Calculated properties

Task: estimate the r2SCAN result for monoclinic Na2Cu3(SeO3)4·4H2O in P21/c.
Answer: density-of-states mass of conduction electrons 14 mₑ, conduction band effective density of states Nc at 300 K 1.3e+21 cm^-3, ΔE to next CB (same spin) 0.00 eV, valence-band hole effective mass 38 mₑ, hole density-of-states effective mass 13 mₑ and valence band effective density of states Nv at 300 K 1.2e+21 cm^-3

Task: estimate the r2SCAN+rVV10 result for tetragonal La5SbSe4 in I4/mmm.
Answer: imaginary dielectric function ε2 (interband only) at 3 eV 3.3 and imaginary dielectric function ε2 (interband only) at 5 eV 6.9

Task: estimate the r2SCAN result for Pt in Fm-3m.
Answer: platinum 5d occupation number per atom 8.9 and barycentre of the filled part of the Pt 5d band referenced to the Fermi energy -3.41 eV

Q: What does r2SCAN give for rhombohedral InMg3Ni8 in R3m?
A: The mean atoms-in-molecules (AIM) basin volume for Mg is 5.6 Å^3, the mean atoms-in-molecules (AIM) basin volume for Ni is 15.2 Å^3 and the mean atoms-in-molecules (AIM) basin volume for In is 17.6 Å^3.